## monoclinic LuHBr2 (space group No. 11)
r2SCAN+rVV10 results
net magnetization: 0.0 μB per atom

## β-Pd2As
r2SCAN meta-GGA results
net magnetization: 0.0 μB per atom

## hexagonal Os2Th2I (space group No. 194)
r2SCAN+rVV10 results
net magnetization: 0.0 μB per atom

## triclinic VNbOF5 (space group No. 1)
r2SCAN+U results
remark: the magnetic order is undecided
net magnetization: 0.4 μB per atom

## orthorhombic Re3B (space group No. 63)
DFT (PBE) results
net magnetization: 0.0 μB per atom

## tetragonal Pd5Ni3 (space group No. 123)
r2SCAN meta-GGA results
net magnetization: 0.5 μB per atom

## rhombohedral MnCN2 (space group No. 166)
r2SCAN+rVV10 results
net magnetization: 0.0 μB per atom

## NaNbO3 (space group Pna21)
r2SCAN meta-GGA results
net magnetization: 0.0 μB per atom

## LiMnF3 (space group R3m)
r2SCAN+U results
net magnetization: 0.0 μB per atom

## hexagonal VKBr3 (space group No. 194)
r2SCAN meta-GGA results
net magnetization: 0.0 μB per atom

## orthorhombic Cu2Ba3S2F4 (space group No. 69)
r2SCAN meta-GGA results
net magnetization: 0.0 μB per atom

## monoclinic BaI2O6 (space group No. 15)
DFT (PBE) results
net magnetization: 0.0 μB per atom

## cubic FeNi2O4 (space group No. 227)
r2SCAN meta-GGA results
net magnetization: 0.3 μB per atom

## cubic Cu2RbP (space group No. 227)
HSEsol results
net magnetization: 0.0 μB per atom

## CuMn2F6 (space group P21/c)
r2SCAN+U results
remark: the magnetic order is undecided
net magnetization: 0.0 μB per atom

## triclinic TcMoTaTe6 (space group No. 1)
r2SCAN+rVV10 results
net magnetization: 0.0 μB per atom